B2GP-PLYP-D3(BJ)//ωB97X-D3(BJ) predicts that the gas-phase dissociative ionization e⁻ + SnMe(NH2) → SnMe + NH2⁺ + 2 e⁻ (remark: not checked against measurements) has a 0 K thermochemical limit for the reaction of 14.32 eV.

B2GP-PLYP-D3(BJ)//ωB97X-D3(BJ) gives the gas-phase dissociative ionization e⁻ + Et2S → CH3CH2S⁺ (rearranged) + C2H5 + 2 e⁻ (parent molecule: diethyl sulfide) (remark: not checked against measurements) a 0 K thermochemical limit for the reaction of 10.12 eV.

CCSD(T)//ωB97X-D3(BJ) gives the gas-phase dissociative electron attachment e⁻ + NMe3 → NMe2⁻ + CH3 (parent molecule: trimethylamine) (remark: not checked against measurements) a 0 K thermochemical limit for the reaction of 2.79 eV.

CCSD(T)//ωB97X-D3(BJ) gives the reaction Ir(C<sub>2</sub>H<sub>4</sub>)(CO)(g) + e⁻ → Ir(C<sub>2</sub>H<sub>4</sub>)⁻(g) + CO⁺(g) + e⁻ (remark: not checked against measurements; a ground state's spin is unsure) a 0 K thermochemical limit for the reaction of 15.37 eV.